{"formula": "wurtzite GaN", "case": "nitrogen–sulfur defect pair (N_i–S_N), q = 0", "xc": "r2SCAN meta-GGA", "average Bader charge of 2 Ga atoms 3.2 Å from the defect center [e]": 1.62, "average Bader charge of 4 N atoms 3.2 Å from the defect center [e]": -1.60, "Bader atomic charge at a single N site (distance to defect centre: 3.3 Å) [e]": -1.59, "average Bader charge of 2 N atoms 3.9 Å from the defect center [e]": -1.61, "Bader atomic charge at a single N site (distance to defect centre: 4.8 Å) [e]": -1.64}
{"formula": "clean a-InGaZnO4 slab", "case": "surface Ga atom (bonded to H and 3 O; 1.9 Å below the adsorbate-free surface's top heavy atom) beside reacted trisilylamine (split into H8NSi3 (on O and Zn) and H (on Ga)), surface coverage 0.86 nm⁻²", "xc": "r²SCAN on r²SCAN+rVV10 geometries", "remark": "one small patch, and a learned potential made the glass; other products may be lower", "net Bader charge of the gallium atom in the ground state [e]": 1.59, "final-state Bader charge of Ga, including the core-hole charge [e]": 1.97}